DFT results

| Crystal | System | Method | Remark | Result |
|---|---|---|---|---|
| CHNC(CH3)NC* → CH3C(N)NC* + CH* on Ir(111) | - | harmonic transition-state theory on RPBE//rev-vdW-DF2 | - | log10(k_1/s⁻¹), forward step, T = 200 °C -1.3; log10(k_1/s⁻¹), forward step, T = 300 °C 1.3; log10(k_1/s⁻¹), forward step, T = 400 °C 3.1; log10 of the reverse rate constant in s⁻¹ at 300 °C, per site at unit coverages 2.0 |
| reaction cyclo[C(CH3)(O)CHCHCHCHCH]* → PhMe* + O* on Mo(110) | - | harmonic transition-state theory on RPBE//rev-vdW-DF2 | - | log10(k_1/s⁻¹), forward step, T = 200 °C 11.2; log10(k_1/s⁻¹), forward step, T = 300 °C 11.6; log10(k_1/s⁻¹), forward step, T = 400 °C 11.8; log10 of the reverse rate constant in s⁻¹ at 300 °C, per site at unit coverages -5.1 |
| the reaction Ru(C2H5)Cp(CO)2* → Ru(cyclo[CCHCHCHCH])(C2H5)(CO)2* + H* on Ru(0001) precovered with 5.0 O per nm² | 1.59 nm² cell | harmonic transition-state theory on optB88-vdW//rev-vdW-DF2 | the same calculation in rev-vdW-DF2 missed its lab check on clean surfaces' barriers; may be too fast, as any rise to the separated fragments isn't counted | log10(k_1/s⁻¹), forward step, T = 200 °C 7.1; log10(k_1/s⁻¹), forward step, T = 300 °C 8.0; log10(k_1/s⁻¹), forward step, T = 400 °C 8.6; base-10 logarithm of the reaction probability per incident gas molecule at 300 °C, if not blocked by the layer 0.0 |
| dissociation of adsorbed CH3CCH into adsorbed CH3CC and H on Rh(111) | - | harmonic transition-state theory on optB88-vdW//rev-vdW-DF2 | the same calculation in rev-vdW-DF2 missed its lab check on barriers | log10(k_1/s⁻¹), forward step, T = 200 °C 3.4; log10(k_1/s⁻¹), forward step, T = 300 °C 5.2; log10(k_1/s⁻¹), forward step, T = 400 °C 6.5; log10 of the reverse rate constant in s⁻¹ at 300 °C, per site at unit coverages 7.4; log10 of the reactive sticking coefficient at 300 °C 0.0 |
| the reaction Ni(Cp)* → Ni* + (Cp)* on Si-terminated NiSi2(111) | - | harmonic transition-state theory on rev-vdW-DF2 | this method missed its lab check on barriers | log10(k_1/s⁻¹), forward step, T = 200 °C 7.8; log10(k_1/s⁻¹), forward step, T = 300 °C 8.8; log10(k_1/s⁻¹), forward step, T = 400 °C 9.4; log10 of the reverse rate constant in s⁻¹ at 300 °C, per site at unit coverages 10.6 |
| *SiH4 → *SiH3 + *H on t-MoSi2(112) (tetragonal phase, Si-terminated) | - | harmonic transition-state theory on rev-vdW-DF2 | this method missed its lab check on barriers | log10(k_1/s⁻¹), forward step, T = 200 °C 6.4; log10(k_1/s⁻¹), forward step, T = 300 °C 7.2; log10(k_1/s⁻¹), forward step, T = 400 °C 7.7; log10 of the reverse rate constant in s⁻¹ at 300 °C, per site at unit coverages -1.0; log10 of the reactive sticking coefficient at 300 °C -4.5 |
| *WOCl3 → *WOCl2 + *Cl on t-WSi2(112) (tetragonal phase, Si-terminated) | - | harmonic transition-state theory on RPBE//rev-vdW-DF2 | the surface itself rearranges | log10(k_1/s⁻¹), forward step, T = 200 °C 12.4; log10(k_1/s⁻¹), forward step, T = 300 °C 12.5; log10(k_1/s⁻¹), forward step, T = 400 °C 12.6 |
| θ-CuAl2(001), Al-terminated: cyclo[CH2CH2CH2CH2CH2CH2CHCH]* → cyclo[CH2CH2CH2CHCH2CH2CHCH]* + H* | - | harmonic transition-state theory on optB88-vdW//rev-vdW-DF2 | the same calculation in rev-vdW-DF2 missed its lab check on barriers | log10(k_1/s⁻¹), forward step, T = 200 °C -6.7; log10(k_1/s⁻¹), forward step, T = 300 °C -3.4; log10(k_1/s⁻¹), forward step, T = 400 °C -1.0; log10 of the reverse rate constant in s⁻¹ at 300 °C, per site at unit coverages -0.3; log10 of the reactive sticking coefficient at 300 °C -10.4 |
| elementary step acac* + N2H4* -> Hacac* + NH2NH* on the Cu(111) surface | Hacac: acetylacetone (enol), acac: acetylacetonate | harmonic transition-state theory on RPBE//rev-vdW-DF2 | a lower minimum lies just before the saddle | lg(k_f/s⁻¹) at 200 °C, site-normalised, unit coverages 8.2; lg(k_f/s⁻¹) at 300 °C, site-normalised, unit coverages 8.8; lg(k_f/s⁻¹) at 400 °C, site-normalised, unit coverages 9.3 |
| the reaction IrF* + H* → Ir* + HF* on Al/Ir-terminated IrAl(110) | - | harmonic transition-state theory on rev-vdW-DF2 | this method missed its lab check on barriers; the saddle is only one stage's, and another may be higher; DFT didn't follow the whole path | lg(k_f/s⁻¹) at 200 °C, site-normalised, unit coverages -1.3; lg(k_f/s⁻¹) at 300 °C, site-normalised, unit coverages 1.0; lg(k_f/s⁻¹) at 400 °C, site-normalised, unit coverages 2.7; log10 of the reverse rate constant in s⁻¹ at 300 °C, per site at unit coverages 11.6 |
| the reaction TiI3* → TiI2* + I* on Al-terminated γ-TiAl(110) | - | harmonic transition-state theory on r2SCAN+rVV10//rev-vdW-DF2 | the same calculation in rev-vdW-DF2 missed its lab check on barriers; the energy of spin polarization is rev-vdW-DF2's; the slab's lower magnetic state isn't used | log10(k_1/s⁻¹), forward step, T = 200 °C 8.5; log10(k_1/s⁻¹), forward step, T = 300 °C 9.1; log10(k_1/s⁻¹), forward step, T = 400 °C 9.6; log10 of the reverse rate constant in s⁻¹ at 300 °C, per site at unit coverages 11.1 |
| the reaction MoO(OH)* + H* → MoO* + H2O* on Si-terminated Mo5Si3(110) | - | harmonic transition-state theory on RPBE//rev-vdW-DF2 | the saddle is only one stage's, and another may be higher; a lower path, on which other bonds change too, may exist; DFT didn't follow the whole path | lg(k_f/s⁻¹) at 200 °C, site-normalised, unit coverages -8.3; lg(k_f/s⁻¹) at 300 °C, site-normalised, unit coverages -4.7; lg(k_f/s⁻¹) at 400 °C, site-normalised, unit coverages -2.2; log10 of the reverse rate constant in s⁻¹ at 300 °C, per site at unit coverages 4.3 |
| dissociation of adsorbed MoO(NH3)Cl2 into adsorbed MoO(NH2)Cl2 and H on Mo/N-terminated β-Mo2N(001) | - | harmonic transition-state theory on r2SCAN+rVV10//rev-vdW-DF2 | the same calculation in rev-vdW-DF2 missed its lab check on barriers | log10(k_1/s⁻¹), forward step, T = 200 °C 4.9; log10(k_1/s⁻¹), forward step, T = 300 °C 6.1; log10(k_1/s⁻¹), forward step, T = 400 °C 6.9; log10 of the reverse rate constant in s⁻¹ at 300 °C, per site at unit coverages -3.5 |
| reaction Ni(CH2CHCH2)(Cp)* + H* → Ni(Cp)* + CH3CHCH2* on Ni/Si-terminated NiSi(111) | - | harmonic transition-state theory on optB88-vdW//rev-vdW-DF2 | the same calculation in rev-vdW-DF2 missed its lab check on barriers; the barrier may be far too high, as the path may not begin at the reactant's lowest pose; only an estimate, as no saddle converged | lg(k_f/s⁻¹) at 200 °C, site-normalised, unit coverages -1.6; lg(k_f/s⁻¹) at 300 °C, site-normalised, unit coverages 1.0; lg(k_f/s⁻¹) at 400 °C, site-normalised, unit coverages 2.8; log10 of the reverse rate constant in s⁻¹ at 300 °C, per site at unit coverages -15.5 |
| scission of surface-bound Rh(C2H4)Cl2 into surface-bound RhCl2 and C2H4 on the Al/Rh termination of RhAl(110) | - | harmonic transition-state theory on RPBE//rev-vdW-DF2 | DFT didn't follow the whole path | log10(k_1/s⁻¹), forward step, T = 200 °C 6.3; log10(k_1/s⁻¹), forward step, T = 300 °C 7.6; log10(k_1/s⁻¹), forward step, T = 400 °C 8.5; log10 of the reverse rate constant in s⁻¹ at 300 °C, per site at unit coverages 4.1 |
| the reaction SiCl2N(CH3)2* → SiClN(CH3)2* + Cl* on Ni-terminated δ-Ni2Si(100) (axes b < a < c) | - | harmonic transition-state theory on r2SCAN+rVV10//rev-vdW-DF2 | the same calculation in rev-vdW-DF2 missed its lab check on barriers | log10(k_1/s⁻¹), forward step, T = 200 °C 11.3; log10(k_1/s⁻¹), forward step, T = 300 °C 11.5; log10(k_1/s⁻¹), forward step, T = 400 °C 11.7; log10 of the reverse rate constant in s⁻¹ at 300 °C, per site at unit coverages 9.0 |